Pb8Se5STe2 (F222) was studied in HSEsol (remark: doubtful: the cell's symmetry or starting geometry may have kept it from a lower structure), where its calculated band gap E_g equals 0.57 eV.

A neutral Ca vacancy in CaFe2SiP (I4mm) (25-atom cell) was studied in r²SCAN (remark: doubtful: the cells may be in different spin or electronic states, so their differences needn't come from the stated change), where its D(E) averaged from about 0.4 eV below to about 0.4 eV above E_F equals 0.575 states/eV per atom and its total spin magnetic moment of the cell equals 9.043 μB.

A neutral Te vacancy (site 4 of 5) in Cd2Zn3Te5 (Cm) (30-atom cell) was studied in PBEsol+D3(BJ), where its calculated widest gap in the density of states around E_F equals 1.204 eV and its calculated ε(lowest unoccupied) − ε(highest occupied) equals 1.204 eV. Experiment gives Cd0.4Zn0.6Te (alloy, zinc blende, F-43m) an optical gap of 1.7 eV (film, direct; thermally evaporated, annealed at 400 C in Ar, UV-VIS-NIR spectroscopy).

Within DFT-LDA, Si substituting for Ge (5-fold site) in LaCuNiGe2 (Cmme) (1 in 12) (remark: doubtful: it includes the strain energy of another functional's geometry) is found to have a substitutional energy of -0.05 eV.

Within r2SCAN0, 1T-PtS2 (P-3m1) is found to have a calculated widest gap in the density of states around E_F of 1.872 eV and a calculated ε(lowest unoccupied) − ε(highest occupied) of 1.872 eV. When PtS2 (P-3m1) is measured, the band gap is 0.95 eV (layer-type structure).

Within HSE, monoclinic Pt₂AgSe₄ (P2/m, No. 10) is found to have a calculated widest gap in the density of states around E_F of 0.796 eV and a calculated ε(lowest unoccupied) − ε(highest occupied) of 0.796 eV.

NaBa2RuO6 (Fm-3m) was studied in SevenNet-l3i5 (machine-learned potential) (remark: without LO-TO splitting), where its highest-frequency Γ mode without LO–TO splitting equals 658 cm-1.

The (112̄0) face of rhombohedral Sr₂AuAl (R3m, No. 160) (4.5 Å thin film) was studied in r2SCAN+SOC (remark: doubtful: it includes the strain energy of another functional's geometry), where its γ_surf equals 0.64 J/m^2.

Within PET-OMAD-S (machine-learned potential), a Hf dopant on a Ca site in hexagonal CaAu₂Al (P6₃/mmc, No. 194) (1 of 8 replaced) is found to have a substitutional energy of 0.44 eV.

Within HSEsol, triclinic TaMoS₄ (P1, No. 1) is found to have a D(E) averaged from about 0.4 eV below to about 0.4 eV above E_F of 0.334 states/eV per atom.

orthorhombic Mo₂CoRh₃Cu₂ (C222, No. 21) was studied in DFT-LDA, where its D(E) averaged from about 0.4 eV below to about 0.4 eV above E_F equals 0.708 states/eV per atom.

Sn substituting for Hf (12-fold site) in a sheet of HfSTe (1 in 12) was studied in HISS (remark: doubtful), where its electron affinity (EA) equals 5.24 eV.